r²SCAN run on ZrTi₂Co₃ (P4/mmm) finished: magnetisation μ0M = 0.38 T, spin polarization ratio at the Fermi level = 62 %
r²SCAN run on Fe2Pu3N6 (I4/mmm) finished: magnetisation μ0M = 0.032 T, spin polarization ratio at the Fermi level = 54 %
r2SCAN+U run on Li2Ni(PO4)2 (Cm) finished: magnetisation μ0M = 0.34 T, spin polarization ratio at the Fermi level = -98 %
r²SCAN run on Ni₅Pt₆Ga (Immm) finished: magnetisation μ0M = 0.45 T, spin polarization ratio at the Fermi level = -64 %
r²SCAN run on Cu2C2N3H2Cl2 (Imma) finished: magnetisation μ0M = 0.081 T, spin polarization ratio at the Fermi level = -100 %
r²SCAN run on Ce₃Rh₄Si₄ (Immm) finished: magnetisation μ0M = 0.14 T, spin polarization ratio at the Fermi level = 51 %
r2SCAN+U+rVV10 run on NiVBr₆ (P3̄1m) finished: magnetisation μ0M = 0.16 T
r²SCAN run on ScHf₄In₅ (P4/mmm) finished: magnetisation μ0M = 0.031 T, spin polarization ratio at the Fermi level = 6 %
r²SCAN run on Y₂Ru₂Zn (C2/c) finished: magnetisation μ0M = 0.085 T, spin polarization ratio at the Fermi level = -7 %
r2SCAN+rVV10 run on Ba₄AsSe₃ (Pm3̄m) finished: magnetisation μ0M = 0.040 T, spin polarization ratio at the Fermi level = -97 %
r²SCAN run on CrFe₂Pd₉ (P4/mmm) finished: magnetisation μ0M = 0.37 T, spin polarization ratio at the Fermi level = -58 %
r2SCAN+rVV10 run on BiMn₄Se₈ (R3̄m) finished: magnetisation μ0M = 0.56 T, spin polarization ratio at the Fermi level = 100 %